First-principles data

We ran r²SCAN on BaSb2 [P21/m] (-1.5% biaxial strain in the (001) plane) and found that its volume is 35.8 Å³/atom.